DFT results

Within MACE-MPA-0 (machine-learned potential), Y2PBrCl2 (Pmmm, orthorhombic) is found to have a formation enthalpy of -1.79 eV atom⁻¹. Zn3Sb2P4 (P-43m, cubic) was studied in SevenNet-0 (machine-learned potential), where its formation enthalpy equals 0.15 eV atom⁻¹.